Task: estimate the WC result for hexagonal calcium hydride (initial symmetry P63/mmc) (remark: doubtful: it includes the strain energy of another functional's geometry).
Answer: structural energy difference relative to the Pnma form 44.51 meV atom⁻¹

Task: estimate the r²SCAN result for lanthanum yttrium oxide (LaYO3) [#74].
Answer: structural energy difference relative to the Pnma form 36.86 meV atom⁻¹